Computed values

Crystal & Symmetry & Theory & Result \\
\hline
NaTlCeS3 & P21/m & r2SCAN+rVV10 & formation energy -1.5 eV per atom \\
monoclinic KAcCoO$_4$ & P2$_1$/m, no. 11 & r2SCAN+U & Curie Weiss temperature -8.5 K \\